Computed values

Task: estimate the r²SCAN+rVV10 result for rock-salt SrTe (Fm-3m).
Answer: shear modulus 23 GPa and Young's modulus 58 GPa

Q: What does r²SCAN+U+rVV10 give for Cs₂Mn₃Cl₈ (C2/m)?
A: The shear modulus is 6 GPa and the Young's modulus is 17 GPa.

Task: estimate the r2SCAN result for Ta₄V₃W₆Al₃ (Pmm2).
Answer: shear modulus 109 GPa and Young's modulus 282 GPa

Q: What does r2SCAN give for La₂NiPt (Amm2)?
A: The shear modulus is 18 GPa and the Young's modulus is 51 GPa.

Q: What does r2SCAN give for C15 GdPt₂?
A: The shear modulus is 78 GPa and the Young's modulus is 203 GPa.

Task: estimate the PBE result for hexagonal Pd2Ge (P-62m).
Answer: shear modulus 39 GPa and Young's modulus 107 GPa

Q: What does r2SCAN give for Ni2BeGe2 (Pnma)?
A: The shear modulus is 49 GPa and the Young's modulus is 132 GPa.

Q: What does r2SCAN give for half-Heusler MgCuSb?
A: The shear modulus is 44 GPa and the Young's modulus is 110 GPa.